According to DFT (PBEsol), Sn substituting for In in Na5InS4 [P21/m] (1 in 4) has a substitution energy E_sub of 1.1 eV.
According to DFT (r2SCAN), an In dopant on a Zr site (In_Zr) in K₂SnZrSe₄ [P2/m, no. 10] (1-in-4 replacement) (remark: doubtful) has a substitution energy E_sub of 2.9 eV.
At the hybrid DFT (HSE06) level, Pb substituting for Cu in stannite Cu2ZnSiTe4 [I-42m] (1 in 8) (remark: doubtful: it includes the strain energy of another functional's geometry) shows a substitution energy E_sub of 2.2 eV.
At the DFT (r2SCAN) level, Ag substituting for Ir (site 2 of 3) in La2Ir5B4 [Fmmm] (1 in 15) shows a substitution energy E_sub of 2.9 eV.
According to r2SCAN+D3(BJ)-ATM, a N dopant on an O site (N_O) in Hg₅O₄Cl₂ [Ibam, no. 72] (1-in-16 replacement) has a substitution energy E_sub of 3.4 eV.
According to hybrid DFT (HSE06), P substituting for N in ZrTiN [Pmmn] (1 in 8) has a substitution energy E_sub of 2.5 eV.
At the DFT (r2SCAN) level, a Mn dopant on a Cr site (Mn_Cr) in CuAl2-type dichromium boride (1-in-16 replacement) shows a substitution energy E_sub of 0.1 eV.
According to r2SCAN+D3(BJ)+SOC, a Si dopant on a Sn site (Si_Sn) in BeAg₂SnS₄ [I4̄2m, no. 121] (1-in-4 replacement) (remark: doubtful: it includes the strain energy of another functional's geometry) has a substitution energy E_sub of -0.6 eV.